Computed values

Ga5Sc6Zn (No. 65)
functional: r2SCAN meta-GGA
average Bader volume per Sc atom: 12.2 Å³
average Bader volume per Zn atom: 22.3 Å³
average Bader volume per Ga atom: 25.4 Å³

Sc3IrGe3 (Cmcm)
functional: r2SCAN meta-GGA
average Bader volume per Sc atom: 11.7 Å³
average Bader volume per Ir atom: 25.4 Å³
average Bader volume per Ge atom: 21.9 Å³

Tl2BaIrO6 (Pmn21)
functional: r2SCAN meta-GGA
average Bader volume per Tl atom: 19.0 Å³
average Bader volume per Ba atom: 23.7 Å³
average Bader volume per Ir atom: 11.5 Å³
average Bader volume per O atom: 12.6 Å³

InRb3S3 (No. 12)
functional: r2SCAN+rVV10
average Bader volume per Rb atom: 29.6 Å³
average Bader volume per In atom: 19.3 Å³
average Bader volume per S atom: 39.8 Å³

CsTlMo2O8 (P-3m1)
functional: r2SCAN meta-GGA
average Bader volume per Cs atom: 36.2 Å³
average Bader volume per Tl atom: 15.2 Å³
average Bader volume per Mo atom: 11.7 Å³
average Bader volume per O atom: 19.2 Å³

BaCu2P2Se6 (P-1)
functional: r2SCAN+rVV10
average Bader volume per Ba atom: 29.4 Å³
average Bader volume per Cu atom: 14.8 Å³
average Bader volume per P atom: 15.0 Å³
average Bader volume per Se atom: 31.9 Å³

Yb4Ni13C4 (Cmmm)
functional: r2SCAN meta-GGA
average Bader volume per Yb atom: 14.3 Å³
average Bader volume per Ni atom: 13.0 Å³
average Bader volume per C atom: 9.4 Å³

Cl6Cs2NaPu (No. 87)
functional: r2SCAN+U
average Bader volume per Cs atom: 40.4 Å³
average Bader volume per Na atom: 8.9 Å³
average Bader volume per Pu atom: 20.0 Å³
average Bader volume per Cl atom: 35.5 Å³

BiEuNa3P2Sr2 (No. 38)
functional: r2SCAN+rVV10
average Bader volume per Na atom: 9.6 Å³
average Bader volume per Sr atom: 21.9 Å³
average Bader volume per Eu atom: 24.4 Å³
average Bader volume per Bi atom: 58.3 Å³
average Bader volume per P atom: 43.6 Å³

Au3InMg (No. 11)
functional: r2SCAN meta-GGA
average Bader volume per Mg atom: 5.9 Å³
average Bader volume per Au atom: 25.1 Å³
average Bader volume per In atom: 20.2 Å³

Li2MgMn3O8 (No. 212)
functional: r2SCAN+U
average Bader volume per Li atom: 3.1 Å³
average Bader volume per Mg atom: 4.5 Å³
average Bader volume per Mn atom: 6.6 Å³
average Bader volume per O atom: 13.3 Å³

Sn2Ta3Ti3 (No. 155)
functional: r2SCAN meta-GGA
average Bader volume per Ti atom: 11.8 Å³
average Bader volume per Ta atom: 20.4 Å³
average Bader volume per Sn atom: 24.4 Å³

Co2MoSi (No. 123)
functional: r2SCAN meta-GGA
average Bader volume per Co atom: 11.4 Å³
average Bader volume per Mo atom: 13.9 Å³
average Bader volume per Si atom: 9.5 Å³

Ca5Ag3 (P63/mcm)
functional: r2SCAN meta-GGA
average Bader volume per Ca atom: 18.4 Å³
average Bader volume per Ag atom: 48.5 Å³

Zr8C3Sb2N3 (P-3m1)
functional: r2SCAN meta-GGA
average Bader volume per Zr atom: 12.8 Å³
average Bader volume per C atom: 14.7 Å³
average Bader volume per Sb atom: 27.5 Å³
average Bader volume per N atom: 13.1 Å³

F12K2OZr3 (No. 166)
functional: r2SCAN meta-GGA
average Bader volume per K atom: 19.7 Å³
average Bader volume per Zr atom: 9.3 Å³
average Bader volume per O atom: 12.8 Å³
average Bader volume per F atom: 13.7 Å³

C14H10N4S2 (No. 14)
functional: r2SCAN+rVV10
average Bader volume per C atom: 10.1 Å³
average Bader volume per H atom: 5.9 Å³
average Bader volume per N atom: 13.3 Å³
average Bader volume per S atom: 27.3 Å³

Cu2Ge2Tm (No. 139)
functional: r2SCAN meta-GGA
average Bader volume per Tm atom: 15.7 Å³
average Bader volume per Cu atom: 13.8 Å³
average Bader volume per Ge atom: 19.1 Å³

CaNiO8Sc4 (No. 160)
functional: r2SCAN+U
average Bader volume per Ca atom: 12.8 Å³
average Bader volume per Ni atom: 9.5 Å³
average Bader volume per Sc atom: 8.9 Å³
average Bader volume per O atom: 14.7 Å³

Au2La3Y (No. 26)
functional: r2SCAN meta-GGA
average Bader volume per La atom: 26.4 Å³
average Bader volume per Y atom: 20.8 Å³
average Bader volume per Au atom: 38.7 Å³

Pd9Ti2V (No. 123)
functional: r2SCAN meta-GGA
average Bader volume per Ti atom: 9.6 Å³
average Bader volume per V atom: 10.4 Å³
average Bader volume per Pd atom: 16.4 Å³

B2Fe3Zn (No. 12)
functional: r2SCAN meta-GGA
average Bader volume per Fe atom: 9.9 Å³
average Bader volume per Zn atom: 12.8 Å³
average Bader volume per B atom: 7.6 Å³

NiPtAl2 (P4/mmm)
functional: r2SCAN meta-GGA
average Bader volume per Ni atom: 17.6 Å³
average Bader volume per Pt atom: 23.5 Å³
average Bader volume per Al atom: 5.6 Å³

BaCuS3Y (No. 63)
functional: r2SCAN meta-GGA
average Bader volume per Ba atom: 26.0 Å³
average Bader volume per Y atom: 14.1 Å³
average Bader volume per Cu atom: 13.4 Å³
average Bader volume per S atom: 28.5 Å³

C7Sc5W2 (No. 65)
functional: r2SCAN meta-GGA
average Bader volume per Sc atom: 10.1 Å³
average Bader volume per W atom: 16.8 Å³
average Bader volume per C atom: 13.1 Å³

Ta2Nb4In3C3 (C2/c)
functional: r2SCAN meta-GGA
average Bader volume per Ta atom: 14.7 Å³
average Bader volume per Nb atom: 14.3 Å³
average Bader volume per In atom: 22.7 Å³
average Bader volume per C atom: 11.3 Å³

layered double perovskite Bi2Cl12Cs4Mn
functional: r2SCAN+U+rVV10
average Bader volume per Cs atom: 38.0 Å³
average Bader volume per Bi atom: 20.0 Å³
average Bader volume per Mn atom: 10.9 Å³
average Bader volume per Cl atom: 32.3 Å³

double perovskite Ba2LuNbO6
functional: r2SCAN meta-GGA
average Bader volume per Ba atom: 22.6 Å³
average Bader volume per Lu atom: 11.3 Å³
average Bader volume per Nb atom: 8.8 Å³
average Bader volume per O atom: 13.7 Å³

Cu3O6P (No. 36)
functional: r2SCAN meta-GGA
average Bader volume per Cu atom: 10.3 Å³
average Bader volume per P atom: 2.9 Å³
average Bader volume per O atom: 13.6 Å³

La2FeRuAs2O2 (P-4m2)
functional: r2SCAN meta-GGA
average Bader volume per La atom: 19.5 Å³
average Bader volume per Fe atom: 12.8 Å³
average Bader volume per Ru atom: 19.1 Å³
average Bader volume per As atom: 23.6 Å³
average Bader volume per O atom: 13.3 Å³

IrNiY2 (No. 11)
functional: r2SCAN meta-GGA
average Bader volume per Y atom: 15.9 Å³
average Bader volume per Ni atom: 21.5 Å³
average Bader volume per Ir atom: 29.9 Å³

C12H44N4O16P4 (P-1)
functional: r2SCAN+rVV10
average Bader volume per C atom: 8.6 Å³
average Bader volume per H atom: 4.7 Å³
average Bader volume per P atom: 2.9 Å³
average Bader volume per O atom: 17.5 Å³
average Bader volume per N atom: 8.8 Å³